{"compound": "In2Nb4Ta5", "space_group": "C2/m, No. 12", "method": "DFT-r2SCAN", "CIELAB lightness": 79, "CIE a*": 0.00, "color parameter b*": 5, "chroma in the CIE L*a*b* colour space": 5}
{"compound": "BaCu4P2Sn", "space_group": "P4/mmm, No. 123", "method": "DFT-r2SCAN", "CIELAB lightness": 71, "CIE a*": 1, "color parameter b*": 13, "chroma in the CIE L*a*b* colour space": 13}
{"compound": "RhYZn2", "space_group": "Cmcm, No. 63", "method": "DFT-r2SCAN", "CIELAB lightness": 81, "CIE a*": 3, "color parameter b*": 4, "chroma in the CIE L*a*b* colour space": 6}
{"compound": "GaIrPdSnSr", "space_group": "P4/nmm, No. 129", "method": "DFT-r2SCAN", "CIELAB lightness": 79, "CIE a*": 0.00, "color parameter b*": 4, "chroma in the CIE L*a*b* colour space": 4}
{"compound": "NaO2Ru", "space_group": "C2/m, No. 12", "method": "DFT-r2SCAN", "CIELAB lightness": 44, "CIE a*": 7, "color parameter b*": -14, "chroma in the CIE L*a*b* colour space": 15}
{"compound": "Ag3CuPd4", "space_group": "I4/mmm, No. 139", "method": "DFT-r2SCAN", "CIELAB lightness": 81, "CIE a*": 1, "color parameter b*": 7, "chroma in the CIE L*a*b* colour space": 7}
{"compound": "LaPd2Sr", "space_group": "Amm2, No. 38", "method": "DFT-r2SCAN", "CIELAB lightness": 72, "CIE a*": 3, "color parameter b*": 0.00, "chroma in the CIE L*a*b* colour space": 3}
{"compound": "CoInRuSc", "space_group": "F-43m, No. 216", "method": "DFT-r2SCAN", "CIELAB lightness": 76, "CIE a*": -7, "color parameter b*": 13, "chroma in the CIE L*a*b* colour space": 15}
{"compound": "Hf4Ir3Pd", "space_group": "Pm", "method": "DFT-r2SCAN", "CIELAB lightness": 74, "CIE a*": 1, "color parameter b*": -2, "chroma in the CIE L*a*b* colour space": 2}
{"compound": "BiCa5Pd2", "space_group": "I4/mcm, No. 140", "method": "DFT-r2SCAN", "CIELAB lightness": 69, "CIE a*": -1, "color parameter b*": 1, "chroma in the CIE L*a*b* colour space": 1}
{"compound": "La2PtRh3Sn4", "space_group": "P-4m2, No. 115", "method": "DFT-r2SCAN", "CIELAB lightness": 74, "CIE a*": -4, "color parameter b*": 7, "chroma in the CIE L*a*b* colour space": 8}
{"compound": "LaPd4Sb2", "space_group": "P4_2/mnm, No. 136", "method": "DFT-r2SCAN", "CIELAB lightness": 76, "CIE a*": 0.00, "color parameter b*": 4, "chroma in the CIE L*a*b* colour space": 4}
{"compound": "Pd8AuP2", "space_group": "C2/m", "method": "DFT-r2SCAN", "CIELAB lightness": 79, "CIE a*": 0.00, "color parameter b*": 3, "chroma in the CIE L*a*b* colour space": 3}
{"compound": "Ag6AlF8", "space_group": "P-3m1, No. 164", "method": "DFT-r2SCAN", "CIELAB lightness": 30, "CIE a*": -5, "color parameter b*": -13, "chroma in the CIE L*a*b* colour space": 13}
{"compound": "CS3Te4Y8", "space_group": "R-3m, No. 166", "method": "DFT-r2SCAN", "CIELAB lightness": 65, "CIE a*": 2, "color parameter b*": 13, "chroma in the CIE L*a*b* colour space": 13}
{"compound": "BiIn2", "space_group": "P6_3/mmc, No. 194", "method": "r2SCAN+rVV10", "CIELAB lightness": 90, "CIE a*": 0.00, "color parameter b*": -2, "chroma in the CIE L*a*b* colour space": 2}
{"compound": "Al3CaZn", "space_group": "I4mm, No. 107", "method": "DFT-r2SCAN", "CIELAB lightness": 81, "CIE a*": 0.00, "color parameter b*": -2, "chroma in the CIE L*a*b* colour space": 2}
{"compound": "Mn2NbTi6", "space_group": "C2/m, No. 12", "method": "DFT-r2SCAN", "CIELAB lightness": 80, "CIE a*": 1, "color parameter b*": -1, "chroma in the CIE L*a*b* colour space": 1}
{"compound": "Cu5Pd6Y", "space_group": "Cmmm, No. 65", "method": "DFT-r2SCAN", "CIELAB lightness": 79, "CIE a*": 0.00, "color parameter b*": -1, "chroma in the CIE L*a*b* colour space": 1}
{"compound": "Ta6Rh5Ir", "space_group": "Immm", "method": "DFT-r2SCAN", "CIELAB lightness": 79, "CIE a*": -4, "color parameter b*": -2, "chroma in the CIE L*a*b* colour space": 5}
{"compound": "Ni3CoTe8", "space_group": "C2/m", "method": "r2SCAN+rVV10", "CIELAB lightness": 82, "CIE a*": 0.00, "color parameter b*": 6, "chroma in the CIE L*a*b* colour space": 6}
{"compound": "Nb6Ta5W", "space_group": "Immm, No. 71", "method": "DFT-r2SCAN", "CIELAB lightness": 75, "CIE a*": 2, "color parameter b*": -2, "chroma in the CIE L*a*b* colour space": 3}
{"compound": "Ba4InNb3O12", "space_group": "Im-3m, No. 229", "method": "DFT-r2SCAN", "CIELAB lightness": 38, "CIE a*": -5, "color parameter b*": -8, "chroma in the CIE L*a*b* colour space": 10}
{"compound": "Pd9Ta2Zr", "space_group": "I4/mmm, No. 139", "method": "DFT-r2SCAN", "CIELAB lightness": 77, "CIE a*": 1, "color parameter b*": -3, "chroma in the CIE L*a*b* colour space": 3}